Compound; Symmetry; Functional; VRH shear modulus G [GPa]; Hill Young's modulus EH [GPa]; Hill-averaged Poisson ratio; Isotropic aggregate VP [km/s]; Aggregate shear-wave velocity VS [km/s]; lab value
lead titanium oxide PbTiO3; P2_1/m, No. 11; r2SCAN; 34.95; 86.13; 0.232; 3.906; 2.307; "PbTiO3 (P4mm): Young's modulus 81 GPa (298 K); PbTiO3 (tetragonal perovskite, P4mm): Poisson's ratio 0.2"